First-principles data

With PBEsol, we obtain for LaCu3P2 [C2/m] a lattice parameter along the a axis of 14.64 angstrom, a lattice parameter b of 3.888 angstrom, a unit-cell edge length c of 7.353 angstrom, a D_calc of 6.902 g/cm^3, a mean nearest-neighbour (NN) spacing of 2.410 angstrom and a conventional unit cell angle β of 115.8 degrees. With HSE06, we obtain for Mo substituting for Ge in GeBi4Te7 [P-3m1] (1 in 4) (remark: doubtful: it includes the strain energy of another functional's geometry) a substitutional energy of 0.92 eV. With r²SCAN, we obtain for MoRe2Ti5 [Pmm2, no. 25] a density of states within about 0.4 eV of the Fermi energy of 1.169 states/eV per atom, a Hill shear modulus of 73.20 GPa, an isotropic Young's modulus in the Voigt–Reuss–Hill (VRH) scheme of 192.1 GPa, an excess enthalpy over a mechanical mixture of Pmm2 Ti5Mo3 and Pmm2 Ti5Re3 of -18.34 meV atom⁻¹, a ν (Hill average) of 0.312 and a polycrystalline P-wave velocity of 5.396 km s⁻¹. With HSE06, we obtain for a (010) slab of GdSr2O4 [Pbam, no. 55] (5.0 Å thin film) (remark: doubtful: it includes the strain energy of another functional's geometry) a surface formation energy of 0.92 J m-2.